DFT results

| Crystal | Space group | Functional | Remark | Result |
|---|---|---|---|---|
| Al4Fe5 | I4/mmm | r2SCAN meta-GGA | - | maximum on-site magnetic moment 2.82 μ_B; magnetization 1.25 T; magnitude of the spin polarisation P at the Fermi energy 40 %; E(lowest non-FM order) − E(FM) 119 meV per magnetic atom |
| Fe6LuSn6 | P6/mmm | r2SCAN meta-GGA | - | maximum on-site magnetic moment 2.71 μ_B; magnetization 0.00 T; magnitude of the spin polarisation P at the Fermi energy 0.00 %; E(lowest non-FM order) − E(FM) -9 meV per magnetic atom |
| NbO4Ti | I41md | r2SCAN+U | - | maximum on-site magnetic moment 0.65 μ_B; magnetization 0.00 T; E(lowest non-FM order) − E(FM) -5 meV per magnetic atom |
| K3Ca(BO3)2 | C2/m | r2SCAN meta-GGA | - | maximum on-site magnetic moment 0.12 μ_B; magnetization 0.07 T |
| Mn3Zn11 | Cmmm | r2SCAN meta-GGA | - | maximum on-site magnetic moment 3.57 μ_B; magnetization 0.00 T; magnitude of the spin polarisation P at the Fermi energy 0.00 %; E(lowest non-FM order) − E(FM) -33 meV per magnetic atom |
| Mn4O8Pb | C2/m | r2SCAN+U | the magnetic order is undecided | maximum on-site magnetic moment 3.36 μ_B; magnetization 0.89 T; E(lowest non-FM order) − E(FM) 0.0 meV per magnetic atom |
| O6Sc3V | R-3 | r2SCAN+U | the magnetic order is undecided | maximum on-site magnetic moment 1.55 μ_B; magnetization 0.20 T; E(lowest non-FM order) − E(FM) 0.0 meV per magnetic atom |
| AlCa2O4 | I4/mmm | r2SCAN meta-GGA | - | maximum on-site magnetic moment 0.25 μ_B; magnetization 0.15 T; magnitude of the spin polarisation P at the Fermi energy 96 %; E(lowest non-FM order) − E(FM) 10 meV per magnetic atom |